Calculated properties

crystal  system  theory  remark  absolute height of the 1st of 5 peaks in the oxygen K-edge absorption spectrum [Mb]  X-ray absorption cross-section σ at the 2nd of 5 O K-edge peaks [Mb]  maximum cross-section of the 3rd of 5 peaks in the O K-edge absorption spectrum [Mb]  σ_peak (O K-edge, peak 4 of 5) [Mb]  σ_peak (O K-edge, peak 5 of 5) [Mb]
amorphous InGaZnO4 cooled from the melt at 3 K/ps  O atom (neighbours In at 2.03 Å (which has 5 O), In at 2.13 Å (5 O), In at 2.20 Å (6 O); 2.76 Å from the defect) at an O vacancy (charge +2; the missing O was bonded to 1 In and 1 Ga; nearest metals In at 2.3 Å, Zn at 2.9 Å, Ga at 3.1 Å, In at 3.2 Å and In at 3.3 Å), 1 eV broadening, energy scale calibrated to ZnO's measured peak  r2SCAN with a full core hole  not checked against measurements; a learned potential made the glass; includes a lasting rearrangement of the glass  0.37  0.87  0.69  0.73  0.41